{"compound": "first intermediate (INT1) of the AlCl₂(H₂O)-OAl(OH)₂(H₂O) + HF₂⁻ reaction in water (Al–O bond cleavage, cluster model of Al₂O₃)", "system": "3 further explicit waters, etchant at 1 mol/L, a path on which the metal first binds the new group; at this point: with the bond whole and a new group other than water on the metal", "method": "B3LYP-D4/C-PCM", "Al-O distance (bond to the leaving group) [Å]": 1.916, "Al-F distance (new bond) [Å]": 1.793, "angle between the new bond and the bond to the leaving group [degrees]": 91}